Computed values

* atomic Ru on a single SnS2 sheet (1T polytype, isolated adatom): r2SCAN+rVV10 (remark: functionals disagree on its spin) distance to the nearest S atom (at its lowest site) 2.29 Å, height above the clean surface's outermost atom (at its lowest site) 0.32 Å, Bader charge (at its lowest site) 0.36 e, magnitude of its Hirshfeld spin moment (at its lowest site) 1.16 μB
* reaction BClBr2(g) + e⁻ → BBr2(g) + Cl⁻(g): ωB97M-V//ωB97X-D3(BJ) (remark: not checked against measurements) thermochemical threshold energy at 0 K 1.54 eV
* Ti solute atom at the [1-10]-axis Σ3 symmetric tilt CSL boundary on the (111) plane of bcc Mo, substitutional at the most compressed Mo site, one solute per 0.69 nm²: r2SCAN meta-GGA (remark: this method missed its lab check) segregation energy from a substitutional site in bulk Mo (negative if bound) 0.57 eV
* clean W(110), C atom (in CH3; bonded to 3 H, and to 3 W of the surface) of the adsorbed product of the step SiMe3* → SiMe2* + Me* (earlier: SiMe3(NMe2) dissociates at its bond to NMe2), coverage = 0.88/nm2: RPBE ΔSCF on r2SCAN+rVV10 geometries (remark: not checked against measurements; the product may have lower forms) core-level C 1s binding-energy shift (relative to C bonded to 3 H and Si in gaseous SiMe3(NMe2), after adding the adsorbate-free surface's work function) -0.42 eV
* the gas-phase dissociative electron attachment e⁻ + In(OiPr)2 → In(OiPr) + OiPr⁻: r2SCAN-D4//ωB97X-D3(BJ) (remark: not checked against measurements) thermochemical threshold energy at 0 K -0.32 eV
* Sc3P2 (Pnma): r2SCAN+rVV10//rev-vdW-DF2 (remark: not checked against measurements; counts from a magnetic state of an element, which rev-vdW-DF2 finds nonmagnetic) harmonic enthalpy of formation at 298 K (from solid Sc and black phosphorus) -1.452 eV/atom
* reaction [Ga(H2O)6]³⁺ + C2H3N3 ⇌ [Ga(C2H3N3)(H2O)5]³⁺ + H2O in aqueous solution, ligand, in any protonation state: 1,2,3-triazole: ωB97M-V/SMD//B3LYP-D4 with 12 explicit outer waters plus a DLPNO-CCSD(T) correction found without them (remark: the same calculation in ωB97M-V/SMD missed its lab check; the method's mean absolute error on like measurements is 2.3 log units) log10 of the binding constant at 25 °C -0.5
* gas-phase SF2Cl fragmenting into SF2 and atomic chlorine: B2GP-PLYP-D3(BJ)//ωB97X-D3(BJ) (remark: not checked against measurements) bond dissociation energy at 0 K 1.05 eV
* Si(100)-(2×1), with one H on each dimer atom, etch step H2O2(g) → H2O (near the surface, with no covalent bond to it) + O (on a further Si and its neighbour Si), with the surface's Si-Si parted (the first reaction of H2O2 near the Si-Si dimer bond of (*Si)2(*SiH)SiH; biaxially strained by +2%), 1.23 nm² cell: RPBE//r2SCAN+rVV10 (remark: not checked against measurements) adsorption energy before reaction (negative if bound) 0.11 eV, reaction energy (from the separated reactants to the product) -3.97 eV
* bare W(110) vs. a-HfO2 (6.7 OH/nm²), initial uptake of MoO2Cl2 with no inhibitor, precursor supplied at 10 Pa: transition-state theory on r2SCAN+rVV10 (no better than guessing on published processes) (remark: this method missed its lab check on sticking probabilities; first steps on ideal surfaces, not a film's selectivity; one patch of a glass that a learned potential made; this approach missed its lab check on selectivity; uptake on W(110) may be too high) log10 of the uptake rate on W(110) over that on HfO2 (250 °C) 0.0, log10 of the uptake rate on W(110) over that on HfO2 (400 °C) 0.0, log10 of the uptake rate on W(110) over that on HfO2 (550 °C) 0.0
* gas-phase dissociation ZnEt(OEt)⁻ → Zn(OEt)⁻ + C2H5: ωB97M-V//ωB97X-D3(BJ) (remark: not checked against measurements; the ion is at best metastable) dissociation energy at 0 K 1.13 eV
* a-InGaZnO4 (6.9 OH/nm²), surface Ga atom (bonded to 4 O, and to N of the adsorbate; 0.7 Å below the adsorbate-free surface's top heavy atom) beside intact adsorbed HfCp(NMe2)3, coverage = 0.86/nm2: r2SCAN ΔSCF on r2SCAN+rVV10 geometries (remark: its lab check passed, but had no case like this; one small patch, and a learned potential made the glass; the surface is metastable, as it has a lower form) core-level Ga 2p3/2 binding-energy shift (relative to the substrate's own line) 0.05 eV, initial-state part of the Ga 2p3/2 shift (relative to the substrate's own line) -0.16 eV, final-state (screening) part of the Ga 2p3/2 shift (relative to the substrate's own line) 0.21 eV
* bare Cu(111), reaction Hf(OtBu)4 → C16H35HfO4* + H* (by C-H scission; Hf(OtBu)4 = tetrakis(tert-butoxo)hafnium) at a full inhibitor layer of butanethiol (bound by BuSH → C4H9S* + ½ H2; 6.1 per nm²), 1.48 nm² cell: rev-vdW-DF2//r2SCAN+rVV10 (remark: not checked against measurements; a surface atom is drawn up, over an unknown barrier; from a constrained structure, not a true saddle) transition-state energy (relative to the separated reactants) 3.79 eV, activation barrier (from the adsorbed state) 4.30 eV, shift of the transition-state energy by the inhibitor (inhibited less uninhibited surface, each at its best site) 3.32 eV
* amorphous In-Zn mixed oxide with a molar In-to-Zn ratio of 1:3, Zn atom (bonded to 4 O at 1.98 to 2.15 Å), quenched structure 1, no defects: r2SCAN meta-GGA (remark: such values missed their lab check; a learned potential made the glass) quadrupole coupling C_Q of ⁶⁷Zn 16.9 MHz, field-gradient asymmetry η 0.23
* TiTaN2 (I41/amd), Ni on Ti's site, an ordered alloy: PBEsol on r2SCAN geometries (remark: not checked against measurements) solution energy (against bulk Ni and bulk Ti) 3.90 eV
* interfacial Al in the Mo(110)/Si3N4(0001) coincidence interface (beta polymorph of Si3N4), one impurity atom per 1.05 nm², near-coincidence match of 15:2 surface cells, in-plane rotation 19.5°, misfit accommodated by straining Si3N4 3.6% and 1.5%: RPBE (remark: not checked against measurements; an idealized interface, with no sites tried inside the Si3N4) segregation energy from a substitutional site in bulk Mo (negative if bound) (most stable site) -0.32 eV
* m-HfO2, S substituting for O (S_O), at the O site with 3 Hf neighbors (average distance 2.08 Å), spin moment 0 μB in the +4 charge state and 1 μB in the +3 charge state, with the +3 charge state in a metastable structure: HSE06 + one-dimensional multiphonon theory (remark: it has rearranged away from the named sites; the same atoms are lower as another defect; one charge is never the lowest (negative U); the carrier moves to other atoms on the way, and a lower barrier may exist; other routes probably dominate; depends on where the coupling is taken; such values missed their lab check badly, and real capture can be far faster) direct multiphonon capture cross-section at 300 K (electron capture at charge +4) 9.1e-22 cm², direct multiphonon capture cross-section at 150 K (electron capture at charge +4) 7.2e-22 cm², direct multiphonon capture cross-section at 450 K (electron capture at charge +4) 2.9e-21 cm², direct multiphonon capture coefficient at 300 K (electron capture at charge +4) 8.5e-15 cm³/s, activation energy of the capture cross-section near 300 K (electron capture at charge +4) 0.05 eV
* gas-phase ligand exchange Ni(CH2CHCH2)Cp + Al(CH3)3 → Ni(CH2CHCH2)(CH3) + Al(CH3)2Cp: PBE0-D3(BJ)//ωB97X-D3(BJ) (remark: not checked against measurements) transition-state enthalpy at 298 K (relative to the separated reactants, singlet path, step 1 of 2) 34.6 kJ/mol
* a single Co adatom on bare TiN(111), ending in Ti: RPBE (remark: the same calculation in r2SCAN+rVV10 missed its lab check on barriers; functionals disagree on its spin; the slab's magnetism may be an artefact) hopping diffusion barrier in the easiest direction 0.135 eV
* a-InGaZnO (In:Ga:Zn = 4:1:1), 102 O atoms, quenched structure 3, no defects: r2SCAN meta-GGA (remark: not checked against measurements; a learned potential made the glass) standard deviation over atoms of the initial-state O 1s shift 0.31 eV, lowest initial-state O 1s binding-energy shift (relative to their mean) -0.69 eV, highest initial-state O 1s binding-energy shift (relative to their mean) 0.90 eV
* reaction Hf(N(CH3)2)(NH3)* → Hf(HN(CH3)2)(NH2)* on Hf/N-terminated HfN(100): optB88-vdW//rev-vdW-DF2 (remark: the same calculation in rev-vdW-DF2 missed its lab check; the program warned about an electronic state; further bonds break past the saddle) activation barrier from the adsorbed reactant 1.08 eV
* titanium on zirconium's site in a stack of monoclinic ZrO2(010) sandwiched between TiN(001) electrodes, mixed N/O site (1 N, 6 O), 2.0 Å from the electrode's outermost plane at interface 1, 9.2×10¹³ cm⁻²: HSE06 hybrid DFT (remark: one site in one model; a hybrid's energy for a metal is a doubtful reference; not checked against measurements) formation energy at the electrode's Fermi level (against hcp Ti and hcp Zr) 1.32 eV
* interstitial-type O defect near the boundary of non-crystalline Al2O3 on non-crystalline InGa3Zn2O8, 1.2 Å into the amorphous Al2O3 from interface 2, bonded to 1 Ga + 1 O + 1 Zn at charge +2, bonded to 2 Al + 1 Zn at charge -2: HSE06 hybrid DFT (remark: one site in one model; the glass itself may hold the carrier; not converged with the cell's size; its depth differs with its charge; this method missed its lab check; includes rebonding) vertical level above valence band of amorphous InGa3Zn2O8 (charge +1 to 0) 3.20 eV, relaxation energy after the vertical transition (charge +1 to 0) 2.68 eV, mass-weighted displacement ΔQ between the charge states (+1/0) 21.9 amu^½ Å
* hydroxylated m-ZrO2(-111), bridging OH coverage 4.5 nm⁻², reaction O-H* + Ru(tmm)(CO)3 → O-Ru(CO)3(tmm·H)* (Ru(tmm)(CO)3 = tricarbonyl(trimethylenemethane)ruthenium) at a full inhibitor layer of butylphosphonic acid (bound by BuPO3H2 + OH* → PC4H10O3* + H2O; 4.5 per nm²), surface cell area 1.33 nm², p = 10 Pa: transition-state theory on rev-vdW-DF2//r2SCAN+rVV10 (remark: not checked against measurements; a structure isn't fully relaxed; from a constrained structure, not a true saddle; other bonds change too; the reference layer relaxed to a lower form; with estimated vibrations) log10 of the rate constant of the reaction from the adsorbed state in s⁻¹ (250 °C) -57.6